Crystal, Space group, System, Theory, Remark, Result
SiFI3 adsorbed on Si-terminated IrSi(011) (axes b < a < c), -, -, optB88-vdW//rev-vdW-DF2, "the same calculation in rev-vdW-DF2 missed its lab check on binding energies; some starts fell apart, so it may be short-lived", adsorption free energy in the harmonic approximation at 200 °C and 10 Pa 0.43 eV; adsorption free energy in the harmonic approximation at 300 °C and 10 Pa 0.69 eV; adsorption free energy in the harmonic approximation at 400 °C and 10 Pa 0.95 eV
gaseous In(NMe3), -, name: (trimethylamine)indium, CCSD(T)//ωB97X-D3(BJ), not checked against measurements; more diffuse functions might bind the anion more; the ion is at best metastable; a dipole-bound anion wouldn't show in this basis, EA_adiab 0.07 eV
aluminium, Fm3̄m, "(111) cleavage through a layer of substitutional Sb on Al sites, Γ_Sb = 3.63 nm⁻² (1 per 4 primitive 2D cells), cell charge q = 0, cut between atomic planes spaced by 2.30 Å, post-cleavage state with Sb on the geometry-optimized surface", r²SCAN, -, workfunction (of the face with Sb) 4.41 eV
a-SiO₂ (4.1 OH/nm²), -, "MoCl5 adsorbed on a full inhibitor layer of (tert-butyl)(dimethylamino)dimethylsilane (bound by SiMe2(tBu)(NMe2) + H* → SiC6H15* + C2H7N; 2.1 per nm²), less one molecule per cell,, 1.45 nm² supercell, gas pressure 10 Pa", transition-state theory on r2SCAN+rVV10, not checked against measurements; one patch of a glass that a learned potential made; the slab has a lower form; with estimated vibrations, "log10(equilibrium coverage) of the molecularly adsorbed species at 400 °C, as a fraction of sites and with reactions neglected -7.9"
the gas-phase dissociative electron attachment e⁻ + Mo(NtBu)2(NMe2) → Mo(NtBu)2 + NMe2⁻, -, -, r2SCAN-D4//ωB97X-D3(BJ), not checked against measurements; a ground state's spin is unsure, thermochemical reaction threshold ΔE(0 K) 3.10 eV
beta-trisilicon tetranitride, -, "N self-interstitial, net spin moment: 1 μB for charge -2, 0 μB for charge -3, metastable defect configuration for charge -3", HISS, one charge is never the lowest (negative U); such values missed their lab check, "relaxation energy in charge state -2, from the equilibrium geometry of charge state -3 1.38 eV; dimensionless Huang–Rhys coupling constant S for the defect relaxing in charge state -2 from its charge -3 geometry 20; 1D effective phonon energy ħΩ, charge -2, -2/-3 CCD 65 meV; relaxation energy in charge state -3, from the equilibrium geometry of charge state -2 1.53 eV; dimensionless Huang–Rhys coupling constant S for the defect relaxing in charge state -3 from its charge -2 geometry 21; 1D effective phonon energy ħΩ, charge -3, -2/-3 CCD 68 meV"
β-Ga2O3, C2/m, "Ti on Ga's site, octahedral Ga site, charge +1, no free-carrier scattering, 1e20 defects/cm³", HSE06 (partly with r2SCAN force constants) + T-matrix and Boltzmann transport, the same calculation in r2SCAN missed its lab check on dopants that give free carriers; the defect's scattering is probably a little low; the change in the bonds probably reaches beyond the atoms calculated; the longest shear waves are probably too slow, mean phonon-defect scattering rate at 1 THz (force-constant perturbation only) 0.061 ns⁻¹
H₃PO₄ attack on a Ga(OH)₂(H₂O)-SbH₂ cluster representing GaSb with Ga–Sb bond rupture in aqueous medium, -, "3 added explicit waters, c(etchant) = 1 mol/L, via initial addition of the new group to the metal", r2SCAN-D4/SMD//B3LYP-D4, "this method missed its lab check; the metal has fewer neighbors than in many solids, so may react far more easily than its film; the metal may hold too few waters; ωB97M-V's barriers on metals are below measured ones", activation free energy at 25 °C (largest rise from the reactants or any earlier minimum) 78.8 kJ mol⁻¹; log10 of the Eyring rate constant per bond (s⁻¹) at 25 °C and 1 M etchant -1.0
a-InGaZnO (In:Ga:Zn = 2:1:1), -, "In atom (neighbours O at 2.05, 2.06, 2.10, 2.26 and 2.27 Å; nearest metal Ga at 3.20 Å), quenched structure 1, no defects", r2SCAN ΔSCF, not checked against measurements; a learned potential made the glass, XPS chemical shift ΔE_b of the In 3d level relative to its mean in the defect-free film 0.14 eV
tungsten silicide, I4/mmm, "migration of a lattice W atom into a neighboring V_W site, d = 3.21 Å, Δ(x, y, z) = (0, -1, 0) in fractional coordinates", PBEsol + a wind-force scattering model, the same calculation in r2SCAN missed its lab check; the scattering model may not suit this case; its sign is often wrong in transition metals, "electron-wind parameter K = ρZ_wind for I ∥ jump vector, counted negative when the wind drives the atom along the electron flow -2629 μΩ cm"
ordered Hf₀.₅Zr₀.₅O₂, Pc, "Cu dopant on a Hf site, polar orthorhombic phase, Hf and Zr in alternate (001) planes, charge -2, spin 1/2, about C1 symmetry, nucleus: O with 2 Zr at 1.95 to 2.05 Å and 1 Cu at 2.21 Å, 2.21 Å from the atom with the most spin", DD-PBE0 on HSE06 geometries, "the sign means little, as η is near 1", ¹⁷O quadrupole coupling constant 1.08 MHz
silicon diffusion along the Σ5 (310)[001] symmetric tilt grain boundary in fcc copper, -, -, RPBE, the same calculation in r2SCAN missed its lab check, E_seg relative to the most stable bulk Cu site (negative = bound) -0.31 eV